Calculated properties

compound; case; theory; remark; E_surf (mean of both faces, relative to the crystal and free H2O at 0 K) [J/m^2]
a free-standing (101) film of 8 cation layers cut from non-polar orthorhombic (Pbcn) Hf0.5Zr0.5O2; indexed on a 4.9 × 5.7 × 5.2 Å cell, Hf and Zr in alternate planes, with 3 H2O taken up on each face per 41 Å² cell; one-shot HSE06 on r2SCAN+rVV10 orbitals and geometries; the same calculation in r2SCAN+rVV10 missed its lab check; -0.04